Simulation summary

| formula | case | theory | remark | Eth (thermochemical, 0 K) [eV] |
|---|---|---|---|---|
| gas-phase dissociative electron attachment e⁻ + Nb(OMe) → Nb⁻ + OCH3 | - | CCSD(T)//ωB97X-D3(BJ) | not checked against measurements; an atom's spin-orbit lowering may be too small | 3.47 |
| gas-phase dissociative electron attachment e⁻ + Te(OH)(OiPr) → Te(OiPr) + OH⁻ | - | ωB97M-V//ωB97X-D3(BJ) | not checked against measurements | 1.12 |
| the gas-phase dissociative electron attachment e⁻ + YCl2(NEtMe) → YCl2 + NEtMe⁻ | - | B2GP-PLYP-D3(BJ)//ωB97X-D3(BJ) | not checked against measurements | 3.22 |
| gas-phase dissociative electron attachment e⁻ + Me2SO → CH3SO + CH3⁻ | parent molecule: dimethyl sulfoxide | B2GP-PLYP-D3(BJ)//ωB97X-D3(BJ) | not checked against measurements | 2.20 |
| the gas-phase ion-pair formation e⁻ + Rh(EtCp)(CO) → Rh(EtCp)⁻ + CO⁺ + e⁻ | - | ωB97M-V//ωB97X-D3(BJ) | not checked against measurements; a ground state's spin is unsure | 15.48 |
| gas-phase ion-pair formation e⁻ + RuMe3 → RuMe2⁺ + CH3⁻ + e⁻ | - | ωB97M-V//ωB97X-D3(BJ) | not checked against measurements | 9.74 |
| the gas-phase dissociative ionization e⁻ + GaHEt2 → GaEt2⁺ + H + 2 e⁻ | - | r²SCAN-D4//ωB97X-D3(BJ) | not checked against measurements | 9.14 |
| gas-phase dissociative ionization e⁻ + SiH3CH2SiH2Me → SiH3CH2SiH2 + CH3⁺ + 2 e⁻ | parent molecule: 1,3-disilabutane | B2GP-PLYP-D3(BJ)//ωB97X-D3(BJ) | not checked against measurements | 13.48 |
| gas-phase dissociative ionization e⁻ + SiH3(tBu) → SiH2(tBu) + H⁺ + 2 e⁻ | - | r²SCAN-D4//ωB97X-D3(BJ) | not checked against measurements | 17.35 |
| gas-phase dissociative ionization e⁻ + InF3(OMe2) → InF3⁺ + Me2O + 2 e⁻ | - | r²SCAN-D4//ωB97X-D3(BJ) | not checked against measurements | 13.76 |
| gas-phase dissociative electron attachment e⁻ + HfCl3(NEt2) → HfCl2(NEt2) + Cl⁻ | - | PBE0-D3(BJ)//ωB97X-D3(BJ) | not checked against measurements | 1.75 |
| gas-phase electron-impact dissociative ionization GaF2(NH2) + e⁻ → F⁺ + GaF(NH2) + 2e⁻ | - | r²SCAN-D4//ωB97X-D3(BJ) | not checked against measurements | 22.84 |
| the gas-phase dissociative electron attachment e⁻ + Pb(OH)2 → Pb(OH)⁻ + OH | - | ωB97M-V//ωB97X-D3(BJ) | not checked against measurements | 2.64 |
| the gas-phase ion-pair formation e⁻ + BH2(NEtMe) → BH2⁻ + NEtMe⁺ (rearranged) + e⁻ | - | PBE0-D3(BJ)//ωB97X-D3(BJ) | not checked against measurements; a ground state's spin is unsure | 10.34 |
| dissociative electron attachment to gas-phase Fe(PF3)2 forming PF3⁻ and Fe(PF3) | - | r²SCAN-D4//ωB97X-D3(BJ) | not checked against measurements; a ground state's spin is unsure | 1.64 |
| gas-phase ion-pair dissociation e⁻ + SbI2 → SbI⁺ + I⁻ + e⁻ | - | PBE0-D3(BJ)//ωB97X-D3(BJ) | not checked against measurements | 7.17 |
| gas-phase dissociative ionization e⁻ + NHtBu → (CH3)2CNH⁺ + CH3 + 2 e⁻ | parent molecule: tert-butylaminyl radical | ωB97M-V//ωB97X-D3(BJ) | not checked against measurements | 9.61 |
| loss of H⁻ from CH2ClBr on gas-phase electron attachment to leave neutral CHClBr | - | ωB97M-V//ωB97X-D3(BJ) | not checked against measurements | 3.32 |
| gas-phase ion-pair formation e⁻ + Cu(PMe3) → Cu⁻ + PMe3⁺ + e⁻ | - | ωB97M-V//ωB97X-D3(BJ) | not checked against measurements | 7.48 |
| gas-phase dissociative ionization e⁻ + SiCl2(NEt2) → SiCl(NEt2)⁺ + Cl + 2 e⁻ | - | PBE0-D3(BJ)//ωB97X-D3(BJ) | not checked against measurements | 11.00 |
| gas-phase dissociative electron attachment e⁻ + TaF5(SMe2) → TaF5⁻ + Me2S | - | r²SCAN-D4//ωB97X-D3(BJ) | not checked against measurements | -0.04 |
| the gas-phase dissociative ionization e⁻ + RhBr(CO) → Rh(CO)⁺ + Br + 2 e⁻ | - | ωB97M-V//ωB97X-D3(BJ) | not checked against measurements | 10.37 |
| the gas-phase dissociative ionization e⁻ + AsH2Cl → AsH2 + Cl⁺ + 2 e⁻ | - | ωB97M-V//ωB97X-D3(BJ) | not checked against measurements | 16.12 |
| dissociative electron attachment to gas-phase NbF producing Nb⁻ and F | - | B2GP-PLYP-D3(BJ)//ωB97X-D3(BJ) | not checked against measurements; an atom's spin-orbit lowering may be too small | 5.21 |